Calculated properties

Nd3Zn2Cl2 (I4/mmm) by r2SCAN+rVV10 (remark: 4f levels left out) => calculated band-gap energy 0.00 eV
iron cobalt arsenide FeCoAs4 (P2/m) by DFT-r2SCAN => calculated band-gap energy 0.00 eV
TiSi7As8S8 (P1) by G0W0 with spin-orbit coupling => calculated band-gap energy 2.04 eV
calcium boride CaB (Cmcm) by DFT-r2SCAN => calculated band-gap energy 0.00 eV